a-HfO₂ with OH coverage of 6.7 nm⁻², F atom (bonded to Si; accepting an H bond from O; one of 2 alike) of intact adsorbed SiF4, 0.84 nm⁻² coverage by PBEsol ΔSCF on r2SCAN+rVV10 geometries (remark: its lab check passed, but had no case like this; one small patch, and a learned potential made the glass) → core-level F 1s binding energy (from the vacuum level of the adsorbate-free surface, calibrated to one measured line) 689.89 eV
2×1-reconstructed Si(100) slab with both atoms of every dimer singly F-terminated, surface F atom (bonded to Si, and to Hf of the adsorbate; level with the adsorbate-free surface's top heavy atom; one of 2 alike) beside reacted HfCl4 (split into Cl3FHf (with F from the slab, on F) and Cl (on Si)), 0.85 nm⁻² coverage by r2SCAN ΔSCF on r2SCAN+rVV10 geometries (remark: its lab check passed, but had no case like this; other products may be lower) → core-level F 1s binding energy (from the vacuum level of the adsorbate-free surface, calibrated to one measured line) 692.12 eV
bare α-Al2O3(0001), F atom (bonded to B; one of 2 alike) of intact adsorbed BF3, coverage 0.73 per nm² by HSE06 ΔSCF on r2SCAN+rVV10 geometries (remark: its lab check passed, but had no case like this; partly dissociated, with a bond stretched by over 18%) → core-level F 1s binding energy (from the vacuum level of the adsorbate-free surface, calibrated to one measured line) 691.29 eV
β-Si3N4(0001) with 6.0 NH2 and 6.0 NH per nm², F atom (in ClF, which has no bond to the surface; bonded to Cl; accepting an H bond from N) of reacted ClF3 (split into ClF2 (with no bond to the surface) and F (on N)), coverage 0.67 per nm² by HSE06 ΔSCF on r2SCAN+rVV10 geometries (remark: its lab check passed, but had no case like this; other products may be lower; less sure, as electrons probably drifted into a level that the hole pulls down) → core-level F 1s binding energy (from the vacuum level of the adsorbate-free surface, calibrated to one measured line) 688.40 eV